Computed values

## amorphous indium gallium zinc oxide with an atomic ratio of In:Ga:Zn = 1:3:2, 36 Ga atoms, quenched, defect-free, sample ID 8
DFT (r2SCAN) results
remark: not checked against measurements; a learned potential made the glass
site-to-site standard deviation of the initial-state gallium 1s core-level shift: 0.22 eV
minimum initial-state Ga 1s binding energy shift relative to the mean: -0.32 eV
highest initial-state Ga 1s core-level shift (CLS) with respect to the atoms' mean binding energy: 0.61 eV

## amorphous In-Ga oxide (In:Ga = 3:1), 18 Ga atoms, defect-free, quenched sample 6
DFT (r2SCAN) results
remark: not checked against measurements; a learned potential made the glass
site-to-site standard deviation of the initial-state gallium 1s core-level shift: 0.20 eV
minimum initial-state Ga 1s binding energy shift relative to the mean: -0.52 eV
highest initial-state Ga 1s core-level shift (CLS) with respect to the atoms' mean binding energy: 0.31 eV